r2SCAN+rVV10 run on AlNdTeO6 (space group P312, #149) finished: heat of formation = -2.62 eV/atom
DFT-PBE run on HoLu(BO3)2 (space group P-1) finished: heat of formation = -3.06 eV/atom